At the r2SCAN meta-GGA level, Sc2Si2O7 in P21/m shows a frequency of the lowest Γ-point optical mode (negative values denote imaginary frequencies) of 148.2 cm^-1, a mean clamped-ion dielectric constant of 3.480 and a polarization-averaged long-wavelength refractive index of 1.865. Experimentally, Sc2Si2O7 (thortveitite, C2/m) has a refractive index of 1.793 (single crystal, at 589 nm, middle principal value).
At the r2SCAN meta-GGA level, tetragonal MoAl₂ in No. 123 (+1.5% biaxial (001) strain at constant perpendicular cell length) shows a frequency of the lowest Γ-point optical mode (negative values denote imaginary frequencies) of 162.8 cm^-1.
At the DFT (PBEsol) level, wurtzite InAs (biaxial ε∥ = +1%, (0001) plane) shows a frequency of the lowest Γ-point optical mode (negative values denote imaginary frequencies) of 38.01 cm^-1.
According to PET-OMat-S+D3(BJ) (machine-learned potential), rhombohedral MoSTe in No. 160 (+3.6% biaxial (0001) strain at constant perpendicular cell length) has a frequency of the lowest Γ-point optical mode (negative values denote imaginary frequencies) of 168.7 cm^-1.